DFT results

When CsRbBeCl4 [P21/m] is calculated with r2SCAN+rVV10, the volume is 28.5 Å³/atom.

When Cl$_{6}$RbRuZn [P312] is calculated with r2SCAN+rVV10, the hole mass (in the ab plane) is 13 m_e and the hole mass (along c) is 26 m_e.